monoclinic V₂CrTe₆ (C2/m) by vdW-DF => magnetic moment 0.54 μB per atom